DFT results

Task: estimate the GGA-PBE result for the (001) surface of Co (space group Fd-3m) (5.9 Å film).
Answer: net magnetic moment μ 1.75 μ_B/atom

Task: estimate the r²SCAN result for a (010)-oriented WMoO$_4$ surface (space group #65) (slab thickness = 14.0 Å) (remark: doubtful: it includes the strain energy of another functional's geometry).
Answer: surface formation energy 1.50 J/m²

Q: What does optB86b-vdW give for a (001)-oriented LiAg$_2$ surface (space group #10) (slab thickness = 20.2 Å)?
A: The density of states within about 0.2 eV of the Fermi energy is 0.298 states/eV per atom.

Task: estimate the GGA-PBE result for a (11-20)-oriented WRu surface (space group #166) (slab thickness = 6.9 Å) (remark: doubtful: it includes the strain energy of another functional's geometry).
Answer: surface formation energy 2.76 J/m²